DFT results

formula & symmetry & system & theory & remark & isotropic ²⁹Si hyperfine coupling a [MHz] & axial ²⁹Si hyperfine coupling b (A∥ = a + 2b) [MHz] \\
\hline
4H-carborundum & P63mc & Al–Be defect pair (Al_Si–Be_Si), 4H polytype, charge -1, spin 1, on the hexagonal site of Si and the hexagonal site of Si, about C1 symmetry, nucleus: Si with 4 C at 1.86 to 1.90 Å, 1.86 Å from the atom with the most spin & DD-PBE0 on HSE06 geometries & the ground state is unsure; the isotropic part lacks core polarization & 11.7 & -0.60 \\
elemental silicon-I & - & Be interstitial, charge +1, spin 1/2, about D3d symmetry, nucleus: Si with 4 Si at 2.35 to 2.36 Å, 3.56 Å from the atom with the most spin, mean of 6 alike & PBEsol on HSE06 geometries & the isotropic part lacks core polarization & -23.7 & -1.39 \\